First-principles data

At the r²SCAN level, a (010)-oriented surface of Ge₅Si (Imm2, no. 44) (18.1 Å film, hydrogen-capped) shows a computed minimum direct energy gap of 1.081 eV.
At the vdW-DF-C09 level, a (110)-oriented surface of Ga₄Ni₃ (C2/m, no. 12) (10.9 Å film) shows a work function of 4.2 eV.
At the DFT-LDA level, a neutral Nb-on-Ta antisite defect in Nb₂TaN₃ (P6̄m2, no. 187) (24-atom cell) shows a mean radial displacement of the defect's first coordination shell (positive outward) of 0.008 Å and a largest atomic shift in the host crystal of 0.009 Å.
According to GGA-PBEsol, RbO (Immm, no. 71) has a cell volume per atom of 22 Å3/atom.